DFT results

r2SCAN predicts that RbCu2H3 [#63] has an electrons per atom (filled shells, Rb 4p) of 6.0, a band centre from the valence band top (filled shells, Rb 4p) of -11.55 eV, an electrons per atom (filled shells, Cu 3d) of 9.8, a band centre from the valence band top (filled shells, Cu 3d) of -2.20 eV, an electrons per atom (filled shells, H 1s) of 1.4 and a band centre from the valence band top (filled shells, H 1s) of -4.48 eV. r2SCAN predicts that TaPdAu [#44] has an electrons per atom (filled shells, Ta 5d) of 4.0, a band centre from the Fermi level (filled shells, Ta 5d) of -2.83 eV, an electrons per atom (filled shells, Pd 4d) of 9.2, a band centre from the Fermi level (filled shells, Pd 4d) of -3.64 eV, an electrons per atom (filled shells, Au 5d) of 9.5 and a band centre from the Fermi level (filled shells, Au 5d) of -5.60 eV. r2SCAN predicts that Mo2Ru3Ga [#123] has an electrons per atom (filled shells, Mo 4d) of 5.0, a band centre from the Fermi level (filled shells, Mo 4d) of -2.84 eV, an electrons per atom (filled shells, Ru 4d) of 7.3, a band centre from the Fermi level (filled shells, Ru 4d) of -2.72 eV, an electrons per atom (filled shells, Ga 4s) of 1.0 and a band centre from the Fermi level (filled shells, Ga 4s) of -7.68 eV. r2SCAN predicts that Tl2PdF8 [#12] has an electrons per atom (filled shells, Tl 6s) of 0.7, a band centre from the valence band top (filled shells, Tl 6s) of -6.69 eV, an electrons per atom (filled shells, Tl 6p) of 0.5, a band centre from the valence band top (filled shells, Tl 6p) of -4.67 eV, an electrons per atom (filled shells, Pd 4d) of 8.2 and a band centre from the valence band top (filled shells, Pd 4d) of -1.70 eV. r2SCAN gives Ho2OsB6 [#55] an electrons per atom (filled shells, Ho 5d) of 2.1, a band centre from the Fermi level (filled shells, Ho 5d) of -4.29 eV, an electrons per atom (filled shells, Os 5d) of 6.7, a band centre from the Fermi level (filled shells, Os 5d) of -3.69 eV, an electrons per atom (filled shells, B 2p) of 2.5 and a band centre from the Fermi level (filled shells, B 2p) of -4.65 eV. r2SCAN predicts that NaLa2TaO6 [#14] has an electrons per atom (filled shells, O 2p) of 4.9 and a band centre from the valence band top (filled shells, O 2p) of -1.62 eV. r²SCAN+rVV10 gives C4H10Cl4NbS2 [#4] an electrons per atom (filled shells, Nb 4d) of 3.6, an electrons per atom (filled shells, C 2p) of 3.3, an electrons per atom (filled shells, H 1s) of 0.6, a band centre from the valence band top (filled shells, H 1s) of -6.45 eV, an electrons per atom (filled shells, S 3p) of 4.0 and an electrons per atom (filled shells, Cl 3p) of 5.4. r2SCAN gives Sr3Au6Ge2Si [#164] an electrons per atom (filled shells, Si 3p) of 3.5 and a band centre from the Fermi level (filled shells, Si 3p) of -4.18 eV.